When a C atom (in a molecule with no bond to the surface; bonded to 2 H and 2 C) of intact adsorbed EtCOOH on (101) surface of α-cristobalite SiO$_2$ bearing 2.4 trimethylsiloxy and 2.4 OH groups per square nanometer (0.61 nm⁻² coverage) is calculated with r²SCAN ΔSCF on r²SCAN+rVV10 geometries (remark: not checked against measurements; one of several forms of this termination; at best metastable, as a reacted form is lower), the core-level C 1s binding-energy shift (relative to C bonded to 2 H and 2 C in gaseous EtCOOH) is -0.99 eV, the initial-state part of the C 1s shift (relative to C bonded to 2 H and 2 C in gaseous EtCOOH) is -0.10 eV and the final-state (screening) part of the C 1s shift (relative to C bonded to 2 H and 2 C in gaseous EtCOOH) is -0.89 eV.